1. GaAs, C–Ga defect pair (C_As–Ga_As), charge 0, spin 1/2, about Cs symmetry, nucleus: Ga with 3 Ga at 2.38 to 2.52 Å, part of the defect and with the most spin: PBEsol on HSE06 geometries (remark: probably depends on the cell's size) integrated spin magnetization in the atom's Voronoi volume 0.185 electrons
2. 3C-SiC (F-43m), S on C's site, charge +1, 1 unpaired electron, no free-carrier scattering, 1e20 defects/cm³: r2SCAN + T-matrix and Boltzmann transport (remark: this method missed its lab check on dopants that give free carriers; leaves out scattering by the defect's spin or reorientation; sensitive to a small gap between the defect's levels) mean phonon-defect scattering rate at 2 THz (mass perturbation only) 0.035 ns⁻¹, mean phonon-defect scattering rate at 3 THz (mass perturbation only) 0.19 ns⁻¹, mean phonon-defect scattering rate at 4 THz (mass perturbation only) 0.71 ns⁻¹, mean phonon-defect scattering rate at 6 THz (mass perturbation only) 5.7 ns⁻¹, mean phonon-defect scattering rate at 8 THz (mass perturbation only) 30 ns⁻¹, mean phonon-defect scattering rate at 12 THz (mass perturbation only) 17 ns⁻¹
3. the product complex of the gas-phase ligand exchange NiCl2 + AlI3 → NiClI + AlClI2, triplet: r2SCAN-D4//ωB97X-D3(BJ) (ωB97X-V for some structures) (remark: not checked against measurements) enthalpy change from the free reactants at 298 K -203.8 kJ mol⁻¹
4. amorphous Al2O3 surface with 7.2 OH groups per nm², band of the bend of OH bonded to Al (mixed with the Al-O stretch of O bonded to two Al and Hf; one mode per cell) at the reacting site after the step O-H* + HfCl4 → O-HfCl3* + HCl, 1.1 nm² cell: r2SCAN+rVV10 (remark: such values missed their lab check in r2SCAN+rVV10; one small patch, and a learned potential made the glass; other bonds also changed, which the equation doesn't show; the product may have lower forms) harmonic wavenumber 721 cm-1